According to DFT-r2SCAN, one hydrogen atom captured by a single vacancy in W (Im-3m) (H coordinated by 5 W) has a d_min(H-W) of 1.87 Å and a distance from H to the nearest ideal W lattice site (vacant) of 1.29 Å.